Computed values

According to r²SCAN, LiCaAlN2 in P21/c has a 44 component of the elastic stiffness tensor in Voigt notation of 103 GPa, a 55 component of the elastic stiffness tensor in Voigt notation of 100 GPa, a 66 component of the elastic stiffness tensor in Voigt notation of 108 GPa, a 15 component of the elastic stiffness tensor in Voigt notation of 10.0 GPa, a 25 component of the elastic stiffness tensor in Voigt notation of 17.2 GPa and a 35 component of the elastic stiffness tensor in Voigt notation of -12.3 GPa. According to r²SCAN, the hafnium zirconium cobalt antimonide Hf3Zr3CoSb2 in P-62m has a 11 component of the elastic stiffness tensor in Voigt notation of 227 GPa, a 12 component of the elastic stiffness tensor in Voigt notation of 88.2 GPa, a 13 component of the elastic stiffness tensor in Voigt notation of 81.0 GPa, a 33 component of the elastic stiffness tensor in Voigt notation of 200 GPa and a 44 component of the elastic stiffness tensor in Voigt notation of 93.3 GPa. According to r²SCAN, B8O in Cm has a 44 component of the elastic stiffness tensor in Voigt notation of 170 GPa, a 55 component of the elastic stiffness tensor in Voigt notation of 195 GPa, a 66 component of the elastic stiffness tensor in Voigt notation of 210 GPa, a 15 component of the elastic stiffness tensor in Voigt notation of 24.7 GPa, a 25 component of the elastic stiffness tensor in Voigt notation of -38.9 GPa and a 35 component of the elastic stiffness tensor in Voigt notation of -3.1 GPa. At the r²SCAN level, the Ca-Pd-Zn compound Ca3Pd7Zn2 in R-3m shows a 11 component of the elastic stiffness tensor in Voigt notation of 165 GPa, a 12 component of the elastic stiffness tensor in Voigt notation of 78.4 GPa, a 13 component of the elastic stiffness tensor in Voigt notation of 71.0 GPa, a 33 component of the elastic stiffness tensor in Voigt notation of 188 GPa, a 44 component of the elastic stiffness tensor in Voigt notation of 34.1 GPa and a 14 component of the elastic stiffness tensor in Voigt notation of 10.1 GPa. According to r²SCAN, Ni3Si in Pmmn has a 11 component of the elastic stiffness tensor in Voigt notation of 402 GPa, a 12 component of the elastic stiffness tensor in Voigt notation of 153 GPa, a 13 component of the elastic stiffness tensor in Voigt notation of 170 GPa, a 22 component of the elastic stiffness tensor in Voigt notation of 370 GPa, a 23 component of the elastic stiffness tensor in Voigt notation of 195 GPa and a 33 component of the elastic stiffness tensor in Voigt notation of 349 GPa. At the r²SCAN+rVV10 level, HgCd2Te2Se in Cmc21 shows a 44 component of the elastic stiffness tensor in Voigt notation of 11.0 GPa, a 55 component of the elastic stiffness tensor in Voigt notation of 11.0 GPa and a 66 component of the elastic stiffness tensor in Voigt notation of 11.8 GPa. According to r²SCAN, SrLiP3O9 in P-1 has a 11 component of the elastic stiffness tensor in Voigt notation of 171 GPa, a 12 component of the elastic stiffness tensor in Voigt notation of 34.6 GPa, a 13 component of the elastic stiffness tensor in Voigt notation of 25.4 GPa, a 22 component of the elastic stiffness tensor in Voigt notation of 109 GPa, a 23 component of the elastic stiffness tensor in Voigt notation of 18.7 GPa and a 33 component of the elastic stiffness tensor in Voigt notation of 67.8 GPa. According to r²SCAN+rVV10, CH4CsN3 in Pnma has a 11 component of the elastic stiffness tensor in Voigt notation of 41.2 GPa, a 12 component of the elastic stiffness tensor in Voigt notation of 11.8 GPa, a 13 component of the elastic stiffness tensor in Voigt notation of 25.6 GPa, a 22 component of the elastic stiffness tensor in Voigt notation of 68.7 GPa, a 23 component of the elastic stiffness tensor in Voigt notation of 14.2 GPa and a 33 component of the elastic stiffness tensor in Voigt notation of 44.4 GPa. At the r²SCAN level, Ti4CoNi in P4/mmm shows a 11 component of the elastic stiffness tensor in Voigt notation of 255 GPa, a 12 component of the elastic stiffness tensor in Voigt notation of 82.6 GPa, a 13 component of the elastic stiffness tensor in Voigt notation of 109 GPa, a 33 component of the elastic stiffness tensor in Voigt notation of 206 GPa, a 44 component of the elastic stiffness tensor in Voigt notation of 79.9 GPa and a 66 component of the elastic stiffness tensor in Voigt notation of 66.3 GPa. According to r²SCAN, the strontium manganese ruthenium germanide SrMnRuGe2 in I-4m2 has a 11 component of the elastic stiffness tensor in Voigt notation of 148 GPa, a 12 component of the elastic stiffness tensor in Voigt notation of 57.3 GPa, a 13 component of the elastic stiffness tensor in Voigt notation of 51.3 GPa, a 33 component of the elastic stiffness tensor in Voigt notation of 93.9 GPa, a 44 component of the elastic stiffness tensor in Voigt notation of 64.6 GPa and a 66 component of the elastic stiffness tensor in Voigt notation of 60.4 GPa. At the r²SCAN level, the manganese aluminum silicide MnAlSi in I4mm shows a 11 component of the elastic stiffness tensor in Voigt notation of 343 GPa, a 12 component of the elastic stiffness tensor in Voigt notation of 110 GPa, a 13 component of the elastic stiffness tensor in Voigt notation of 120 GPa, a 33 component of the elastic stiffness tensor in Voigt notation of 310 GPa, a 44 component of the elastic stiffness tensor in Voigt notation of 209 GPa and a 66 component of the elastic stiffness tensor in Voigt notation of 171 GPa. At the r²SCAN level, the strontium magnesium gold silicide SrMgAu2Si in I-4m2 shows a 11 component of the elastic stiffness tensor in Voigt notation of 113 GPa, a 12 component of the elastic stiffness tensor in Voigt notation of 47.7 GPa, a 13 component of the elastic stiffness tensor in Voigt notation of 64.1 GPa, a 33 component of the elastic stiffness tensor in Voigt notation of 95.8 GPa, a 44 component of the elastic stiffness tensor in Voigt notation of 28.8 GPa and a 66 component of the elastic stiffness tensor in Voigt notation of 17.6 GPa. According to r²SCAN, the Ti-Zn compound Ti7Zn3 in C2/m has a 11 component of the elastic stiffness tensor in Voigt notation of 189 GPa, a 12 component of the elastic stiffness tensor in Voigt notation of 80.1 GPa, a 13 component of the elastic stiffness tensor in Voigt notation of 38.6 GPa, a 22 component of the elastic stiffness tensor in Voigt notation of 158 GPa, a 23 component of the elastic stiffness tensor in Voigt notation of 77.4 GPa and a 33 component of the elastic stiffness tensor in Voigt notation of 196 GPa. At the r²SCAN level, Ba3Sb2O6 in P-1 shows a 11 component of the elastic stiffness tensor in Voigt notation of 75.7 GPa, a 12 component of the elastic stiffness tensor in Voigt notation of 24.6 GPa, a 13 component of the elastic stiffness tensor in Voigt notation of 36.7 GPa, a 22 component of the elastic stiffness tensor in Voigt notation of 76.2 GPa, a 23 component of the elastic stiffness tensor in Voigt notation of 40.6 GPa and a 33 component of the elastic stiffness tensor in Voigt notation of 54.9 GPa. According to r²SCAN, the Mg-Rh-Zn compound Mg4Rh3Zn in I4/mmm has a 11 component of the elastic stiffness tensor in Voigt notation of 210 GPa, a 12 component of the elastic stiffness tensor in Voigt notation of 39.0 GPa, a 13 component of the elastic stiffness tensor in Voigt notation of 81.4 GPa, a 33 component of the elastic stiffness tensor in Voigt notation of 163 GPa, a 44 component of the elastic stiffness tensor in Voigt notation of 75.2 GPa and a 66 component of the elastic stiffness tensor in Voigt notation of 29.0 GPa. According to r²SCAN, Ir2YLaP2O2 in P4mm has a 11 component of the elastic stiffness tensor in Voigt notation of 269 GPa, a 12 component of the elastic stiffness tensor in Voigt notation of 116 GPa, a 13 component of the elastic stiffness tensor in Voigt notation of 74.3 GPa, a 33 component of the elastic stiffness tensor in Voigt notation of 149 GPa, a 44 component of the elastic stiffness tensor in Voigt notation of 37.0 GPa and a 66 component of the elastic stiffness tensor in Voigt notation of 117 GPa. According to r²SCAN, the calcium magnesium germanide CaMgGe in P4/nmm has a 11 component of the elastic stiffness tensor in Voigt notation of 113 GPa, a 12 component of the elastic stiffness tensor in Voigt notation of 7.2 GPa, a 13 component of the elastic stiffness tensor in Voigt notation of 29.7 GPa, a 33 component of the elastic stiffness tensor in Voigt notation of 91.1 GPa, a 44 component of the elastic stiffness tensor in Voigt notation of 39.4 GPa and a 66 component of the elastic stiffness tensor in Voigt notation of 36.1 GPa. At the r²SCAN level, the Pt-Pd-Ga compound Pt2PdGa in P4/mmm shows a 11 component of the elastic stiffness tensor in Voigt notation of 286 GPa, a 12 component of the elastic stiffness tensor in Voigt notation of 192 GPa, a 13 component of the elastic stiffness tensor in Voigt notation of 182 GPa, a 33 component of the elastic stiffness tensor in Voigt notation of 274 GPa, a 44 component of the elastic stiffness tensor in Voigt notation of 75.5 GPa and a 66 component of the elastic stiffness tensor in Voigt notation of 93.7 GPa. According to r²SCAN, MnPd6Au2 in C2/m has a 44 component of the elastic stiffness tensor in Voigt notation of 77.2 GPa, a 55 component of the elastic stiffness tensor in Voigt notation of 46.5 GPa, a 66 component of the elastic stiffness tensor in Voigt notation of 77.5 GPa, a 15 component of the elastic stiffness tensor in Voigt notation of 21.4 GPa, a 25 component of the elastic stiffness tensor in Voigt notation of -2.1 GPa and a 35 component of the elastic stiffness tensor in Voigt notation of -26.6 GPa. At the r²SCAN level, the palladium titanium sulfide PdTi3S6 in P-31c shows a 11 component of the elastic stiffness tensor in Voigt notation of 157 GPa, a 12 component of the elastic stiffness tensor in Voigt notation of 39.7 GPa, a 13 component of the elastic stiffness tensor in Voigt notation of 36.3 GPa, a 33 component of the elastic stiffness tensor in Voigt notation of 104 GPa, a 44 component of the elastic stiffness tensor in Voigt notation of 20.9 GPa and a 15 component of the elastic stiffness tensor in Voigt notation of 6.0 GPa. According to r²SCAN, the Fe-Co-Pd compound FeCo2Pd6 in C2/m has a 11 component of the elastic stiffness tensor in Voigt notation of 257 GPa, a 12 component of the elastic stiffness tensor in Voigt notation of 122 GPa, a 13 component of the elastic stiffness tensor in Voigt notation of 130 GPa, a 22 component of the elastic stiffness tensor in Voigt notation of 235 GPa, a 23 component of the elastic stiffness tensor in Voigt notation of 168 GPa and a 33 component of the elastic stiffness tensor in Voigt notation of 258 GPa. According to r²SCAN, the zinc platinum oxide Zn2PtO4 in Imma has a 44 component of the elastic stiffness tensor in Voigt notation of 69.2 GPa, a 55 component of the elastic stiffness tensor in Voigt notation of 54.9 GPa and a 66 component of the elastic stiffness tensor in Voigt notation of 41.8 GPa. At the r²SCAN+U level, KMnF4·H2O in C2/c shows a 11 component of the elastic stiffness tensor in Voigt notation of 73.5 GPa, a 12 component of the elastic stiffness tensor in Voigt notation of 24.6 GPa, a 13 component of the elastic stiffness tensor in Voigt notation of 19.3 GPa, a 22 component of the elastic stiffness tensor in Voigt notation of 39.9 GPa, a 23 component of the elastic stiffness tensor in Voigt notation of 14.0 GPa and a 33 component of the elastic stiffness tensor in Voigt notation of 43.3 GPa. At the r²SCAN level, PdAu2In3 in Cmmm (remark: elastically unstable) shows a 11 component of the elastic stiffness tensor in Voigt notation of 163 GPa, a 12 component of the elastic stiffness tensor in Voigt notation of 64.2 GPa, a 13 component of the elastic stiffness tensor in Voigt notation of 106 GPa, a 22 component of the elastic stiffness tensor in Voigt notation of 70.3 GPa, a 23 component of the elastic stiffness tensor in Voigt notation of 63.9 GPa and a 33 component of the elastic stiffness tensor in Voigt notation of 181 GPa.